First-principles data

Crystal	Symmetry	Case	Method	Remark	Harmonic average of the effective mass of holes over crystal directions [mₑ]
ScAl3O6	R3, rhombohedral	ε_biax = -1% in the (0001) plane	rSCAN	doubtful	2.886